First-principles data

When ZrTeSe [#8] is calculated with vdW-DF3-opt2, the ΔEf is -1.05 eV per atom.